Simulation summary

Within HISS, Hf replacing Ga near the interface of an amorphous Al2O3 layer on amorphous InGa3Zn2O8 (within a-InGa3Zn2O8, 0.2 Å beyond interface 1, first shell of 4 O) (remark: one site in one model; shallow levels aren't counted) is found to have a stable charge across the gap of amorphous InGa3Zn2O8 of 1 e.